r²SCAN+rVV10 run on a free-standing (110) film of 10 cation layers cut from polar orthorhombic (Pca21) HfO2, polar axis c, bare (remark: not checked against measurements) finished: polar displacement in the film's middle as a share of the bulk's (along the bulk's direction) = 100 %, polar displacement of the cations relative to the anions in the film's middle (in-plane magnitude) = 0.287 Å, polar displacement of the cations relative to the anions in the film's middle (out-of-plane magnitude) = 0.000 Å
r²SCAN+rVV10 run on polar o-phase (Pca21) Hf₀.₅Zr₀.₅O₂ (001) film with 6 layers of metal ions and vacuum on both sides, polar along c, Hf and Zr ordered in alternate layers, positive face carrying 1 extra NH₂⁻ and negative face 1 extra H⁺ per 26 Å² (remark: not checked against measurements) finished: polar displacement in the film's middle as a share of the bulk's (along the bulk's direction) = 110 %, polar displacement of the cations relative to the anions in the film's middle (in-plane magnitude) = 0.013 Å, polar displacement of the cations relative to the anions in the film's middle (toward the positive face) = 0.318 Å
r²SCAN+rVV10 run on a free-standing (011) film of 4 cation layers cut from polar orthorhombic (Pca21) ZrO2, polar axis c, with 3 H2O taken up on each face and 1 × (H⁺ taken off on the positive face and H⁺ added on the negative face) per 38 Å² cell (remark: not checked against measurements) finished: polar displacement in the film's middle as a share of the bulk's (along the bulk's direction) = 106 %, polar displacement of the cations relative to the anions in the film's middle (in-plane magnitude) = 0.219 Å, polar displacement of the cations relative to the anions in the film's middle (toward the positive face) = 0.220 Å
r²SCAN+rVV10 run on wurtzite GaN (0001) slab model (space group P63mc, 6 cation layers, no substrate), clean surface (remark: not checked against measurements) finished: polar displacement in the film's middle as a share of the bulk's (along the bulk's direction) = 90 %, polar displacement of the cations relative to the anions in the film's middle (in-plane magnitude) = 0.000 Å, polar displacement of the cations relative to the anions in the film's middle (toward the positive face) = 0.574 Å
r²SCAN+rVV10 run on wurtzite AlN (0001) slab model (space group P63mc, 3 cation layers, no substrate), 2×2 cell, with 1 × (N³⁻ added on the positive face and N³⁻ taken off on the negative face) per 33 Å² cell (remark: not checked against measurements) finished: polar displacement in the film's middle as a share of the bulk's (along the bulk's direction) = 94 %, polar displacement of the cations relative to the anions in the film's middle (in-plane magnitude) = 0.002 Å, polar displacement of the cations relative to the anions in the film's middle (toward the positive face) = 0.555 Å